Calculated properties

Within r²SCAN+rVV10, rhombohedral BiSn4AsTe4 (R-3m, no. 166) is found to have a ρ of 6.87 g/cm³, a formation energy ΔE_cp relative to the most competing phases of 22 meV per atom, an E_coh per atom of 3.16 eV/atom and a total density of states (TDOS) at E_F of 0.04 per eV per atom.
tetragonal rubidium protactinium selenide (RbPaSe3) (I4/mcm, no. 140) was studied in r²SCAN+rVV10, where its ρ equals 5.73 g/cm³, its formation energy ΔE_cp relative to the most competing phases equals -22 meV per atom and its E_coh per atom equals 4.75 eV/atom.